DFT results

- CH$_{3}$NH adsorbed on the Al-terminated NiAl(100) surface: rev-vdW-DF2 d(N_ads–Al_surf), shortest 2.01 Å, r(C–H) within the adsorbate 1.10 Å, r(C–N) within the adsorbate 1.48 Å, r(N–H) within the adsorbate 1.03 Å